Simulation summary

RPBE on r2SCAN geometries gives Al substituting for Mo at the unstable stacking fault for 1/2[11-1] slip on (112) in cubic Mo in Im-3m (remark: not checked against measurements) a segregation energy (on the site nearest the fault plane, negative if bound) of -0.363 eV.

PBEsol gives diffusion of the interstitial H along the (114)[1-10] symmetric tilt grain boundary in C11b WSi2 (remark: not checked against measurements) a migration barrier (along [1-10]) of 0.77 eV, a migration barrier (along [22-1]) of 1.13 eV, a migration barrier in the easiest direction minus the bulk's of 0.39 eV and a migration barrier in the easiest direction minus the bulk's, plus the segregation energy of -0.65 eV.

transition-state theory with Eckart tunneling on r2SCAN-D4//ωB97X-D3(BJ) predicts that the gas-phase oxidative addition Ru(C2H5)Cp(CO) + HI → RuH(C2H5)CpI(CO) (remark: the same calculation in ωB97M-V missed its lab check on rates; may be far slower at low pressure) has a log10 of the rate constant in cm³ molecule⁻¹ s⁻¹ (100 °C, high-pressure limit) of -15.3, a log10 of the rate constant in cm³ molecule⁻¹ s⁻¹ (200 °C, high-pressure limit) of -14.8, a log10 of the rate constant in cm³ molecule⁻¹ s⁻¹ (300 °C, high-pressure limit) of -14.5 and a log10 of the rate constant in cm³ molecule⁻¹ s⁻¹ (400 °C, high-pressure limit) of -14.2.

HSE06 gives β-SrSi2 in I4_1/amd (DFT-r2SCAN optimised crystal structure) a mean Fermi velocity of 7.29 ×10⁵ m/s.